First-principles data

| formula | space group | system | theory | result | observed |
|---|---|---|---|---|---|
| trigonal Hg3CeSe2F6 | P-3m1, no. 164 | - | HSE | calculated smallest direct gap 3.80 eV | - |
| rhombohedral Ti3ON | R3m, no. 160 | - | r²SCAN | formation energy -1.94 eV per atom | - |
| beta-AlLi | Fd-3m, no. 227 | - | r²SCAN | ρ_calc 1.77 g/cm³; formation energy with respect to competing phases -17 meV per atom; energy of cohesion 2.78 eV per atom; density of states at the Fermi energy 0.16 per eV per atom | density = 1.725 g/cm³ (δ, cubic) |
| Tl2PtS2 | Cmce | - | r2SCAN+rVV10 | formation energy -0.47 eV per atom | - |
| rhombohedral ZrLi2TeO6 | R3, no. 146 | - | r2SCAN+rVV10 | total magnetic moment per atom 0.00 Bohr magnetons per atom | - |
| cubic Pb6CdSr | Fm-3m, no. 225 | - | GGA-PBE | formation energy -0.13 eV per atom | - |
| Ti7Ru4Cu4 | I4/mmm | - | GGA-PBE | volume 14.3 A^3/atom | - |
| cubic CoRbCs2Cl6 | Fm-3m, no. 225 | no spin | r2SCAN+rVV10 | ρ_calc 3.50 g/cm³; energy of cohesion 3.33 eV per atom | - |
| monoclinic PdBeLiBr5 | P21/m, no. 11 | - | r²SCAN | high-frequency dielectric constant ε∞ 4.03 | - |
| orthorhombic PtCaGe | Pnma, no. 62 | - | r²SCAN | solar absorptance αs (flat surface) 43 %; Q_LSP (−ε′/ε″) at 633 nm 0.38; reflectance (633 nm) 55 %; light transmittance τv of a layer of thickness 10 nm under daylight illumination 47 %; 633 nm reflectivity contrast between light polarizations 31 points | - |
| orthorhombic PaO5I | Pmn21, no. 31 | - | r2SCAN, of the electrons alone, at long wavelengths | optical refractive index 1.982; double refraction 0.301 | - |
| TeIBr | P21/m | - | PET-MAD, harmonic (on a structure that the potential relaxed and DFT didn't) | lowest Γ-point optical phonon frequency from a machine-learned potential (negative if imaginary) -28 cm^-1; ω_max(Γ) (MLIP, no LO-TO splitting) 195 cm^-1; minimum phonon frequency over cell-doubling q-points with a machine-learned interatomic potential (negative values denote imaginary frequencies) -36 cm^-1; wavenumber of the largest imaginary mode from a machine-learned force field (written as negative, 0 if absent) -36 cm^-1; MLIP maximum phonon frequency 198 cm^-1 | - |
| orthorhombic K2S | Pnma, no. 62 | - | HSE | calculated smallest direct gap 3.44 eV | - |
| tetragonal CaLi2SiO4 | I-42m, no. 121 | - | at 0 K, r2SCAN | maximum clamped Pockels coefficient r^S 0.68 pm/V; clamped (n³r)_max 3.3 pm/V; maximum clamped EO figure of merit n³r/εr (εr in the field direction) 0.28 pm/V | - |
| trigonal Al2LuSi2 | P-3m1, no. 164 | compare: mixture | GGA-PBEsol | V_PBEsol 18.89 A^3/atom; E_f (PBEsol) -0.342 eV per atom | - |
| ThPo | Pm-3m | - | r²SCAN | total magnetic moment per atom 0.00 Bohr magnetons per atom | - |
| monoclinic CuAg2AsS4 | Pc, no. 7 | - | HSE | calculated band-gap energy 1.35 eV | - |
| tetragonal LaSrON | I41md, no. 109 | - | at 0 K, r2SCAN+rVV10 | maximum clamped Pockels coefficient r^S 25.85 pm/V; clamped (n³r)_max 355.1 pm/V; maximum clamped EO figure of merit n³r/εr (εr in the field direction) 6.72 pm/V | - |
| monoclinic BiSbS3 | P21/m, no. 11 | - | GGA-PBEsol | total magnetic moment per atom 0.00 Bohr magnetons per atom | - |
| GaGeSiAs | R3m | - | r²SCAN | formation energy -0.20 eV per atom | - |
| rhombohedral ordered K0.5Li2.5Sn | R-3m, no. 166 | - | r²SCAN | formation energy -0.31 eV per atom | - |
| Zr2Rh | C2/m | - | r²SCAN | formation energy -0.58 eV per atom | - |
| rhombohedral RhBiO3 | R3c, no. 161 | temperature: 300 | Boltzmann equation in PET-OMAD (on a structure that the potential relaxed and DFT didn't) | phonon mean free path at 50% cumulative lattice thermal conductivity at room temperature (BTE, machine-learning potential) 68.5 nm | - |
| tetragonal GaTi5Sb2 | I4/mcm, no. 140 | - | a learned potential, quasi-harmonic to first order, on a structure that the potential relaxed and DFT didn't | αL (directional avg., 300 K, ML potential) 9.8 ×10⁻⁶ K⁻¹; linear thermal expansivity α averaged over 300–1000 K with a machine-learned force field 10.3 ×10⁻⁶ K⁻¹; average Grüneisen parameter at room temperature from a machine-learning potential 1.61; thermal pressure coefficient at room temperature from a machine-learning potential 3.51 MPa/K; MLIP-predicted coefficient of thermal expansion αa at room temperature 7.6 ×10⁻⁶ K⁻¹; coefficient of thermal expansion in the b direction at room temperature calculated with a machine learning interatomic potential 7.6 ×10⁻⁶ K⁻¹ | - |